gaseous Re(OH), name: hydroxorhenium / ωB97M-V without VV10//ωB97X-D3(BJ) (remark: not checked against measurements) / mean static electronic polarizability: 9.54 Å³
gaseous Rh(acac)(C4H6), name: (acetylacetonato)(butadiene)rhodium / ωB97M-V without VV10//ωB97X-D3(BJ) (remark: not checked against measurements) / mean static electronic polarizability: 22.7 Å³
gaseous SnH(NH2), name: amidohydridotin / ωB97M-V without VV10//ωB97X-D3(BJ) (remark: not checked against measurements) / mean static electronic polarizability: 8.36 Å³
gaseous IrMeF, name: fluoro(methyl)iridium / ωB97M-V without VV10//ωB97X-D3(BJ) (remark: not checked against measurements; a ground state's spin is unsure) / mean static electronic polarizability: 8.14 Å³
gaseous Si(SiCl3), name: (trichlorosilyl)silicon / ωB97M-V without VV10//ωB97X-D3(BJ) (remark: not checked against measurements) / mean static electronic polarizability: 15.5 Å³
gaseous SeOBr2, name: dibromooxoselenium / ωB97M-V without VV10//ωB97X-D3(BJ) (remark: not checked against measurements) / mean static electronic polarizability: 12.0 Å³
gaseous AlCl2(NSi2H6), name: dichloro(disilylamido)aluminium / ωB97M-V without VV10//ωB97X-D3(BJ) (remark: not checked against measurements) / mean static electronic polarizability: 16.0 Å³
gaseous Nb(NtBu)Br, name: bromo(tert-butylimido)niobium / ωB97M-V without VV10//ωB97X-D3(BJ) (remark: not checked against measurements) / mean static electronic polarizability: 21.3 Å³
gaseous IrCl(NH2), name: amidochloroiridium / ωB97M-V without VV10//ωB97X-D3(BJ) (remark: not checked against measurements; a ground state's spin is unsure) / mean static electronic polarizability: 9.97 Å³
gaseous ZrH2Cl2, name: dichlorodihydridozirconium / ωB97M-V without VV10//ωB97X-D3(BJ) (remark: not checked against measurements) / mean static electronic polarizability: 10.9 Å³
gaseous Si(OEt), name: ethoxosilicon / ωB97M-V without VV10//ωB97X-D3(BJ) (remark: not checked against measurements) / mean static electronic polarizability: 10.3 Å³
gaseous Ir(acac)3, name: tris(acetylacetonato)iridium / ωB97M-V without VV10//ωB97X-D3(BJ) (remark: not checked against measurements) / mean static electronic polarizability: 37.6 Å³
gaseous Si(GeH3)(OMe)3, name: (germyl)trimethoxysilane / ωB97M-V without VV10//ωB97X-D3(BJ) (remark: not checked against measurements) / mean static electronic polarizability: 16.0 Å³
gaseous MnI(CO)4, name: tetracarbonyliodomanganese / ωB97M-V without VV10//ωB97X-D3(BJ) (remark: not checked against measurements) / mean static electronic polarizability: 18.6 Å³
gaseous FeI(CO)3, name: tricarbonyliodoiron / ωB97M-V without VV10//ωB97X-D3(BJ) (remark: not checked against measurements; a ground state's spin is unsure) / mean static electronic polarizability: 16.7 Å³
gaseous InPhCl2, name: dichloro(phenyl)indium / ωB97M-V without VV10//ωB97X-D3(BJ) (remark: not checked against measurements) / mean static electronic polarizability: 20.0 Å³